Calculated properties

| crystal | symmetry | method | remark | magnetic moment per atom [μB/atom] |
|---|---|---|---|---|
| Cs₂Mg₃SnP₄ | Ibam | r2SCAN+rVV10 | - | 0.00 |
| BaWO4 | P21/c | r2SCAN+rVV10 | - | 0.00 |
| Cd₅SeS₄ | I4̄m2 | r2SCAN+rVV10 | - | 0.00 |
| Na₂Ca₃Cl₈ | R3̄m | r²SCAN | - | 0.00 |
| PtIrO4 | Cmmm | r²SCAN | the magnetic order is undecided | 0.00 |
| PrPt₄B | P6/mmm | r²SCAN | 4f moments left out | 0.00 |
| Cu₂GaBSe₄ | I4̄ | HSEsol | - | 0.00 |
| Ba₄SrSn₅O₁₅ | P4/mmm | r²SCAN | - | 0.00 |
| ErFe₃Co₂ | P6/mmm | r²SCAN | 4f moments left out | 1.81 |
| Sb₂TeS₂ | R3m | optB86b-vdW | - | 0.00 |
| ScZr₂N₃ | Immm | r2SCAN+rVV10 | - | 0.00 |
| Hf₃Ta₂Ge₃C | P6₃/mcm | r²SCAN | - | 0.00 |